{"compound": "hydroxylated monoclinic HfO2(-111), with 2.3 terminal OH and 2.3 bridging OH per nm²", "system": "surface Hf atom (bonded to 6 O, and to O of the adsorbate; 2.0 Å below the adsorbate-free surface's top heavy atom) beside reacted SiMe3(OMe) (split into C3H9Si (on O) and CH3O (on Hf)), coverage 0.76 per nm²", "method": "HSE06 ΔSCF on r²SCAN+rVV10 geometries", "remark": "its lab check passed, but had no case like this; other products may be lower; less sure for a transition metal in a compound", "XPS chemical shift of Hf 4f7/2 from the substrate component [eV]": -0.15}